Within HSE06, a threefold-coordinated C atom with one dangling bond and three Si neighbours, near the interface between SiO$_2$ and 4H-SiC(11$\bar{2}$0) (0.8 Å into the 4H-SiC from interface 1, total charge 0, reaction: C• + H2 → C-H + H) (remark: one path at one site in one model; this method missed its lab check) is found to have a forward activation energy of 0.33 eV, an E$_a$,rev of 0.47 eV and an energy difference between final and initial states, E$_f$ − E$_i$ of -0.14 eV.